Computed values

| compound | space group | case | method | tensile surface stress averaged over directions [N/m] |
|---|---|---|---|---|
| Sc₄PtAg₂In | R-3m | (10-11) facet, outermost layer a half layer of In, subsurface Sc | r²SCAN | 1.2 |
| Hf₂AlGe₃ | Amm2 | (100) facet, outermost layer a half layer of HfGe₂, subsurface HfAlGe | r²SCAN | 1.8 |
| ZrIrSi | Pnma | (001) surface, ending in Zr over Si | r²SCAN | 3.1 |
| Ag3BiCd2O6 | C2/m | (010) surface, ending in Cd over AgO2 | r²SCAN | 0.4 |
| Bi₂O₂Se | I4/mmm | (103) facet, outermost layer O, subsurface Bi | r²SCAN | -0.3 |
| Mn₂Sn₃O₈ | C2/m | (31-1) facet, outermost layer O, subsurface SnO₂ | r²SCAN+U | 0.9 |
| AgTe₂Se | I4mm | (110) facet, outermost layer AgTe₂Se, subsurface AgTe₂Se | r²SCAN+rVV10 | 1.3 |
| alpha-Mg₃Bi₂ | - | (0001) facet, outermost layer a half layer of Mg, subsurface Bi | r²SCAN+rVV10 | -0.9 |
| Cu5Cr2O10 | P-1 | (001) surface, ending in O over O and Cu | r²SCAN | 0.8 |
| Li₃Sr₃Ni₄N₄ | Immm | (001) facet, outermost layer Sr, subsurface LiNi₂N₂ | r²SCAN | 1.3 |
| cubic double perovskite Sr₂CrReO₆ | - | (111) facet, outermost layer a half layer of Cr, subsurface SrO₃ | r²SCAN | -1.3 |
| HfFeP | Pnma | (101) facet, outermost layer HfP, subsurface Hf | r²SCAN | 2.1 |